First-principles data

NiCu2 in Immm, (010) surface, 9.0 Å film by PBE => mean NN distance 2.498 angstrom, film thickness measured between the outermost atomic centers 7.134 angstrom, closest atom–atom distance 2.492 angstrom